DFT results

Zr4Nb4Ni (Cmc21) by r²SCAN with the coupling to phonons → electronic heat capacity coefficient calculated with r2SCAN, after any correction for spin-orbit interaction 45.88 mJ/(mol K²)
Nb5Mo3 (Im-3m, cubic), spin-orbit: if heavy by r²SCAN with the coupling to phonons → electronic heat capacity coefficient calculated with r2SCAN, after any correction for spin-orbit interaction 20.51 mJ/(mol K²)
VTc2Si (P4/mmm), spin-orbit: if heavy by r²SCAN with the coupling to phonons → electronic heat capacity coefficient calculated with r2SCAN, after any correction for spin-orbit interaction 7.93 mJ/(mol K²)
Li3Pd2H7 (I4/mmm), spin-orbit: if heavy by r²SCAN with the coupling to phonons → electronic heat capacity coefficient calculated with r2SCAN, after any correction for spin-orbit interaction 3.80 mJ/(mol K²)
Zr2Si (I4/mcm) by r²SCAN with the coupling to phonons → electronic heat capacity coefficient calculated with r2SCAN, after any correction for spin-orbit interaction 3.77 mJ/(mol K²)
CaNb2CN2 (R-3m, rhombohedral) by r²SCAN with the coupling to phonons → electronic heat capacity coefficient calculated with r2SCAN, after any correction for spin-orbit interaction 3.47 mJ/(mol K²)
TiVTc2 (P4/mmm) by r²SCAN with the coupling to phonons → electronic heat capacity coefficient calculated with r2SCAN, after any correction for spin-orbit interaction 9.40 mJ/(mol K²)
LiC5 (C2/m, monoclinic), spin-orbit: if heavy by r²SCAN with the coupling to phonons → electronic heat capacity coefficient calculated with r2SCAN, after any correction for spin-orbit interaction 3.09 mJ/(mol K²)
ScZrNi4B4C2 (P4mm), spin-orbit: if heavy by r²SCAN with the coupling to phonons → electronic heat capacity coefficient calculated with r2SCAN, after any correction for spin-orbit interaction 22.35 mJ/(mol K²)
CoCuSi4 (R-3m, rhombohedral), spin-orbit: if heavy by r²SCAN with the coupling to phonons → electronic heat capacity coefficient calculated with r2SCAN, after any correction for spin-orbit interaction 5.25 mJ/(mol K²)
YSc2Zr2N5 (R3m, rhombohedral) by r²SCAN with the coupling to phonons → electronic heat capacity coefficient calculated with r2SCAN, after any correction for spin-orbit interaction 6.68 mJ/(mol K²)
Ti3GeN2 (P63/mmc, hexagonal) by r²SCAN with the coupling to phonons → electronic heat capacity coefficient calculated with r2SCAN, after any correction for spin-orbit interaction 9.03 mJ/(mol K²)